Computed values

With r2SCAN, we obtain for Ti4Nb3Pt2 (space group P-3m1) a mean Bader charge on titanium atoms of 1.22 e, a mean Bader charge on niobium atoms of -0.04 e and a mean Bader charge on platinum atoms of -2.37 e.

Calculations on monoclinic Tl₃Na₂KCl₆ (space group C2/m) with r2SCAN+rVV10 shifted to the HSE06 gap yield a refractive index at 589 nm for light polarized at 50° to a of 1.90, a real part of the refractive index for E ∥ b at 589 nm of 1.90 and a 589 nm refractive index for polarization 34° off the c-axis of 1.93.